We ran DFT-PBE on the (11-20) surface of WC-type TaC in P-6m2 (9.1 Å film) (remark: doubtful: it includes the strain energy of another functional's geometry) and found that its E_surf is 2.57 J/m2. In experiments on TaC (phase not stated), the mean surface energy is 1.29 J/m² (1373 K).